SrTa<sub>2</sub>N<sub>4</sub> (space group Cmcm), (111) surface
functional: r2SCAN
specific surface energy: 1.2 J m⁻²

KHo<sub>2</sub>CuSe<sub>4</sub> (space group Cmcm), (001) surface
functional: r2SCAN
specific surface energy: 0.5 J m⁻²

LaPd<sub>2</sub>O<sub>4</sub> (space group I4<sub>1</sub>/a), (211) surface
functional: r2SCAN
specific surface energy: 1.2 J m⁻²

Ag<sub>5</sub>Zn<sub>4</sub> (space group I4/mmm), (110) surface
functional: r2SCAN
specific surface energy: 1.0 J m⁻²

Ba3InAs3 (space group Pnma), (101) surface
functional: r²SCAN+rVV10
specific surface energy: 0.6 J m⁻²

Zr<sub>3</sub>Ag<sub>4</sub>Zn<sub>2</sub> (space group Cccm), (100) surface
functional: r²SCAN+rVV10
specific surface energy: 2.0 J m⁻²

Sc3Zr5N8 (space group R-3m), (01-12) surface
functional: r2SCAN
specific surface energy: 1.5 J m⁻²

PbO<sub>2</sub> (space group Pnma), (100) surface
functional: r2SCAN
specific surface energy: 0.6 J m⁻²

perovskite SrBiO<sub>3</sub>, (111) surface
functional: r²SCAN+rVV10
remark: perhaps lowered by a distortion
specific surface energy: 0.9 J m⁻²

LiRa3Ti5Ta3O21 (space group Cmc21), (201) surface
functional: r2SCAN
specific surface energy: 1.1 J m⁻²

CaGdPt4 (space group F-43m), (111) surface
functional: r2SCAN
specific surface energy: 1.5 J m⁻²

Mg<sub>2</sub>Tl (space group P-62m), (30-32) surface
functional: r2SCAN
specific surface energy: 0.6 J m⁻²